First-principles data

Al2As2Te5 (P-3m1) / vdW-DF-cx / theoretical E_gap 0.0 eV
NaCuO (I4/mmm) / DD-r2SCANH with spin-orbit coupling / theoretical E_gap 3.3 eV
AgFeF5 (C2/c) / r2SCANh / theoretical E_gap 2.4 eV
LiNO3 (R-3c) / evGW0 / theoretical E_gap 7.9 eV
Y3In5O12 (Ia-3d) / DD-r2SCANH with spin-orbit coupling / theoretical E_gap 4.4 eV
KZn2(HPO4)(PO4) (P-1) / HSE06 / theoretical E_gap 6.0 eV
stannite-type copper cadmium tin sulfide / r2SCAN / theoretical E_gap 0.3 eV; vs observed: band gap 1.37 eV
CdBeS2 (I-42d) / an optimally tuned hybrid with spin-orbit coupling / theoretical E_gap 4.2 eV